DFT results

Calculations on N on O's site near the interface of amorphous HfO2 on amorphous In2O3 (0.6 Å into the amorphous In2O3 from interface 1) with TASK (remark: one site in one model; shallow levels aren't counted; includes a wider rearrangement of the stack; a more oxidized form may be more stable) yield a stable charge state at the VBM of amorphous In2O3 of 5 e and a q(E_F = E_CBM), a-In2O3 of -1 e.